r²SCAN-L gives Hf3TiP4 in P3m1 an E_f of -1.32 eV atom⁻¹.